Formula, Space group, Theory, Remark, Alloy formation enthalpy from the Fm-3m parent compounds Cs2AgTlF6 and Cs2AgTlCl6 [meV/atom]
Cs2AgTlCl4F2, No. 139, LDA, doubtful: it includes the strain energy of another functional's geometry, 31.01